aminated monoclinic HfO₂(001) (bridging NH₂: 3.8 nm⁻², bridging OH: 3.8 nm⁻²), surface Hf atom (bonded to 5 O and N, and to Cl of the adsorbate; 1.2 Å below the adsorbate-free surface's top heavy atom) beside reacted Cl2 (split into Cl (on Hf) and Cl (on N)), coverage 0.95 × 10¹⁴ cm⁻²
functional: r2SCAN on r2SCAN+rVV10 geometries
remark: the surface is metastable, as it has a lower form; other products may be lower
ground-state q_Bader(Hf): 2.61 e
Bader charge on core-ionised Hf, counting the hole's positive charge: 2.70 e

monoclinic O₂Zr (space group P2₁/c), Ti_Zr-Hf_Zr, charge 0, atom: Hf with 7 O at 2.06 to 2.24 Å, part of the defect
functional: r²SCAN
Hf Bader charge q (ground state): 2.65 e